DFT results

| Crystal | System | Method | Zero-point correction to the reaction energy (from the separated reactants to the product) [eV] |
|---|---|---|---|
| (2×1)-reconstructed Si(100) surface with each dimer atom capped by a single H | etch step (*Si)2(*SiH)SiI + HI(g) → (*Si)2SiI2 + *SiH2 (HI breaking the Si-Si dimer bond), 1.18 nm² surface cell | r2SCAN+rVV10 | 0.09 |